First-principles data

With r²SCAN ΔSCF on r²SCAN+rVV10 geometries, we obtain for a Si atom (bonded to 4 F, and to O of the surface) of intact adsorbed SiF4 on clean m-ZrO2(-111) (coverage 0.75 per nm²) (remark: its lab check passed, but had no case like this; at best metastable, as a reacted form is lower) a Si 2p3/2 core ionization energy (relative to the vacuum level of the surface with no adsorbate, calibrated using one experimental peak) of 108.69 eV.